Calculated properties

formula; symmetry; method; calculated band gap [eV]
Sc₂FeCo; #139; r²SCAN; 0.00
BaCa₂LaMnFeNb₂O₁₂; #9; r2SCANh; 1.76
BaC₂; #136; r2SCAN+rVV10; 1.89
Ba₃Ir₂O₉; #166; HSE06; 1.97